| compound | space group | system | method | lattice parameter along the a axis [angstrom] | c-axis lattice parameter [angstrom] | crystallographic density D_x [g/cc] | mean nearest-neighbour distance [angstrom] | minimum first-shell distance around Ge [angstrom] | longest Ge–neighbour distance in the first coordination sphere [angstrom] |
|---|---|---|---|---|---|---|---|---|---|
| Si5Ge4Sn | No. 160 | at 1 GPa | r²SCAN | 3.964 | 48.83 | 4.120 | 2.406 | 2.389 | 2.530 |